First-principles data

RbLiCmO3 (Cmcm) by r2SCAN -> n(O 2p) per atom summed over filled states 4.9, band center ε_2p − E_F of occupied O states -2.90 eV